Calculated properties

rhombohedral Pt2CuIn4 (10-11) (R-3m), 11.0 Å thick layer
functional: r²SCAN
mean nearest-neighbour (NN) spacing: 2.650 angstrom
film thickness (nucleus to nucleus): 9.310 angstrom
smallest interatomic separation: 2.544 angstrom

monoclinic SrSnS2 (010) (P2_1/m), 10.4 Å thick layer
functional: vdW-DF2
CBM depth below vacuum: 3.58 eV

trigonal Sr3Ta2TiO9 (P-3m1)
functional: HSE
bulk elastic modulus: 191 GPa

ilmenite-type ZnSiO3 (R-3), Sb_Si, 1-in-8 replacement
functional: GGA-PBEsol
total magnetic moment per cell: 0.926 μ_B
highest spin magnetic moment among all atomic sites: 0.169 μ_B

Rb2As3 (Fmmm), neutral As interstitial, 30-atom cell, As-rich
functional: r2SCAN+rVV10
remark: doubtful: it includes the strain energy of another functional's geometry
ΔE_f: 1.07 eV

alpha-Li2IrO3 (010), 4.2 Å thick layer
functional: GGA-PBEsol
work function: 4.28 eV

orthorhombic Sc2AgAuSn2S8 (Imm2)
functional: TPSSh
calculated bandgap: 0.68 eV

triclinic Ba3Mn3Zn3Se8S (P1), middle dopant pair
functional: HSE
remark: not the ground state
calculated largest gap near E_F: 2.113 eV
calculated E_gap (HOMO-LUMO): 2.113 eV
total magnetic moment per cell: 30 μ_B
highest spin magnetic moment among all atomic sites: 4.671 μ_B
E(pair) − E(isolated defects): -0.006 eV

monoclinic ordered InTe0.5Se0.5 (Cm), nanosheet, thickness of 4 layers
functional: MGGAC
remark: doubtful
CBM depth below vacuum: 3.98 eV

triclinic In2AlAs2Sb (P1), Va_In⁰ (site 2 of 4), 24-atom cell, μ_i = μ_i(pure element)
functional: HSE
remark: doubtful: it includes the strain energy of another functional's geometry
ΔE_f: 3.10 eV

SrPd4Bi2, (001) film, about 11 Å thick (on the ordered crystal's own axes), with Sb for the outermost Bi
functional: HSE
calculated bandgap: 0.00 eV

rhombohedral CuAl4 (11-20) (R-3m), 11.2 Å thick layer
functional: r²SCAN
DOS near E_F (about ±0.2 eV): 0.381 states/eV per atom

Ti2N2S (Cmc21), (010) surface, 5.9 Å film
functional: GGA-PBEsol
CBM depth below vacuum: 3.55 eV

CaRh3Ge2 (P6/mmm)
functional: PET-OMAD-S (machine-learned potential)
bulk elastic modulus: 145 GPa

orthorhombic ordered Ta0.5Nb0.5W3 (010) (Imm2), 6.7 Å thick layer
functional: r²SCAN
DOS near E_F (about ±0.2 eV): 0.888 states/eV per atom

MnFeHfSi2 (I-4m2), (100) surface, 3.7 Å film
functional: HSE
remark: doubtful
work function: 4.36 eV